First-principles data

HfZr3N4 (space group Imm2); DFT (PBEsol); formation energy: -1.88 eV/atom
FeHfCu$_{6}$Sb$_{4}$ (space group I4mm); MACE-MPA-0 (machine-learned potential); formation energy: 0.06 eV/atom
NbTa$_{3}$Li$_{4}$O$_{12}$ (space group R3); DFT-LDA (remark: doubtful: it includes the strain energy of another functional's geometry); formation energy: -3.04 eV/atom
AlGa$_{3}$N$_{4}$ (space group P3m1); MACE-MPA-0 (machine-learned potential); formation energy: -0.76 eV/atom